Calculated properties

At the r2SCAN+SOC level, conduction electrons in tetragonal MgHg4Te5 (I-4m2, No. 119) (remark: The undoped crystal's own electrons and holes change the coefficient by 10 μV/K or more up to 10¹⁸ per cm³ at 300 K, up to 10¹⁸ at 600 K and up to 10¹⁹ at 900 K, and the second set's often at heavier doping and lower temperature too. Those values hang on the gap, and on giving electrons and holes the same relaxation time. r2SCAN usually makes a gap too narrow. HSE06 gives these bands a gap of 0.22 eV) shows a Seebeck coefficient α for a doping density of 1e+18/cm³ at 300 K of -84 μV/K and a Seebeck coefficient α for a doping density of 1e+19/cm³ at 300 K of -43 μV/K.
According to r2SCAN+SOC, 2H-MoSe2 (remark: The undoped crystal's own electrons and holes change the coefficient by 10 μV/K or more up to 10¹⁸ per cm³ at 900 K, and the second set's often at heavier doping and lower temperature too. Those values hang on the gap, and on giving electrons and holes the same relaxation time. r2SCAN usually makes a gap too narrow. HSE06 gives these bands a gap of 1.46 eV) has an intrinsic carrier concentration at 600 K of 5.3e+15 cm⁻³ and an intrinsic carrier concentration at 900 K of 3.4e+17 cm⁻³.